{"formula": "4H-SiC", "case": "beryllium incorporated on the silicon sublattice paired with arsenic incorporated on the silicon sublattice (Be(Si)–As(Si)), 4H polytype, charge 0, spin 1/2, on the hexagonal site of Si and the quasi-cubic site of Si, about C1 symmetry, nucleus: Si with 4 C at 1.86 to 1.90 Å, 1.86 Å from the atom with the most spin, the highest in isotropic coupling's size of 3 such", "xc": "PBEsol on HSE06 geometries", "∫(ρ↑ − ρ↓) dV over the atom's Voronoi cell [electrons]": 0.010}
{"formula": "HCO on Cl-precovered Rh(211) (5.6 Cl/nm²)", "case": "in-plane cell area 1.07 nm²", "xc": "rev-vdW-DF2", "net adsorbate charge (Bader partitioning of the electron density) [e]": -0.31, "ΔΦ_ads [eV]": 0.03, "highest harmonic wavenumber of the adsorbate [cm-1]": 2912}
{"formula": "(2×1)-reconstructed Ge(100) surface with one Ge–OH and one Ge–H per dimer, all Ge–OH on the same side of the row", "case": "F atom (in F5W; bonded to W; accepting an H bond from O; one of 4 alike) of the adsorbed product of the step O-H* + WF6 → O-WF5* + HF, 0.78 nm⁻² coverage", "xc": "r2SCAN+rVV10", "remark": "the product may have lower forms", "internuclear distance of the fluorine-tungsten bond [Å]": 1.88, "d(H···A) of the H-bond accepted from O [Å]": 1.96, "perpendicular height above the outermost heavy atom of the adsorbate-free substrate [Å]": 1.6}
{"formula": "cubic TaC", "sg": "No. 225", "case": "gallium incorporated on the carbon sublattice (Ga(C))", "xc": "r2SCAN", "remark": "not checked against measurements", "solution energy of Ga relative to bulk Ga and diamond [eV]": 4.65}